Task: estimate the TM result for Pd$_{2}$NiSn$_{4}$ (10$\bar{1}$1) in R$\bar{3}$m (10.8 Å film) (remark: doubtful: it includes the strain energy of another functional's geometry).
Answer: surface energy per unit area 1.0 J/m²